DFT results

compound & case & method & remark & result \\
\hline
SiO2 (amorphous, 4.1 surface OH per nm²) & C atom (in a molecule with no bond to the surface; bonded to 3 H and C; one of 3 alike) of intact adsorbed tBuNH2, coverage 0.69 per nm² & PBEsol ΔSCF on r²SCAN+rVV10 geometries & not checked against measurements; one small patch, and a learned potential made the glass; the surface is metastable, as it has a lower form; at best metastable, as a reacted form is lower & core-level C 1s binding-energy shift (relative to C bonded to 3 H and C in gaseous tBuNH2) -0.38 eV \\
amine-functionalized monoclinic HfO2(001) bearing 3.8 bridging NH2 and 3.8 bridging OH groups per square nanometer & C atom (bonded to H and 2 C; one of 3 alike) of intact adsorbed pyridine, coverage 0.95 per nm² & HSE06 ΔSCF on r²SCAN+rVV10 geometries & not checked against measurements; the surface is metastable, as it has a lower form; less sure, as electrons probably drifted into a level that the hole pulls down & shift in C 1s binding energy relative to C with H and 2 C neighbours in gas-phase pyridine, averaged over 3 such atoms -0.46 eV \\